First-principles data

Within PBEsol on r2SCAN geometries, the recoil ejection of Cl from the surface of copper (100) (clean starting surface, added chlorine coverage 3.9 nm⁻²) (topmost Cl, bonded to 4 Cu atoms of the slab, initial velocity along the outward normal, 1.01 nm² supercell, T = 0 K) (remark: the same calculation in r2SCAN missed its lab check on differences between elements' cohesive energies) is found to have a rigid dissociation energy for loss of neutral Cl (no atoms relaxed) of 3.75 eV.
Within PBEsol on r2SCAN geometries, the recoil ejection of O from the surface of bare amorphous HfO2 (kick along the outward normal to the O atom, which has 2 O-Hf bonds to the surface and is outermost, 1.19 nm² cell at 0 K) (remark: not checked against measurements; a learned potential made the glass) is found to have a rigid dissociation energy for loss of neutral O (no atoms relaxed) of 9.90 eV.
Within RPBE on r2SCAN geometries, the recoil ejection of F from the surface of Si(100)(2×1) with Cl–Si–Si–Cl dimers after replacement of Cl by F to a coverage of 0.8 × 10¹⁴ atoms/cm² (primary knock-on atom F, 0.44 Å deeper than the outermost atom, 1 F–Si bond to the slab, directed along the normal toward vacuum, 1.18 nm² cell, 0 K) (remark: the same calculation in r2SCAN missed its lab check on differences between elements' cohesive energies) is found to have a rigid dissociation energy for loss of neutral F (no atoms relaxed) of 5.53 eV.
Within r²SCAN, the recoil ejection of F from the surface of α-cristobalite SiO2(101) surface with 4.9 F atoms per nm² (kick 25° from the outward normal at a random open azimuth to the F atom, which has 1 F-Si bond to the surface and is outermost, 1.63 nm² cell at 0 K) (remark: not checked against measurements) is found to have a rigid dissociation energy for loss of neutral F (no atoms relaxed) of 7.06 eV.